aluminum iridium oxide AlIrO3 [P6_3/mmc]
functional: TASK
computed min. direct gap minus Eg (TASK mGGA): 0.10 eV

pyrite-type SiO2 [Pa-3]
functional: TASK
computed min. direct gap minus Eg (TASK mGGA): 0.00 eV

Li3Ti3V5Co8Si8 [Pmm2]
functional: TASK
computed min. direct gap minus Eg (TASK mGGA): 0.29 eV

SiB6CP6 [R3m]
functional: TASK
computed min. direct gap minus Eg (TASK mGGA): 1.94 eV

SrGa2B2O7 [Cmcm]
functional: TASK
computed min. direct gap minus Eg (TASK mGGA): 0.05 eV

Ba5Sr2O5(O2)2 [I4/mmm]
functional: TASK
computed min. direct gap minus Eg (TASK mGGA): 0.39 eV

lithium borocarbide [P6_3/mmc]
functional: TASK
computed min. direct gap minus Eg (TASK mGGA): 0.77 eV

CaLaAlSiO6 [F-43m]
functional: TASK
computed min. direct gap minus Eg (TASK mGGA): 0.00 eV

CuSi2N3 [Cmc2_1]
functional: TASK
computed min. direct gap minus Eg (TASK mGGA): 0.18 eV

lanthanum scandium aluminum oxide La2ScAlO6 [P2_1/c]
functional: TASK
computed min. direct gap minus Eg (TASK mGGA): 0.03 eV

Be2GeSiN4 [I-4]
functional: TASK
computed min. direct gap minus Eg (TASK mGGA): 0.13 eV

CaTaSbO6 [Pna2_1]
functional: TASK
computed min. direct gap minus Eg (TASK mGGA): 0.12 eV